DFT results

[PBE+D3(BJ)] tetragonal Cu6InSn [P4/mmm], -0.5% biaxial strain in the (001) plane: D(E) averaged from about 0.2 eV below to about 0.2 eV above E_F = 0.289 states/eV per atom, mean in-plane stress (negative in compression) = -0.862 GPa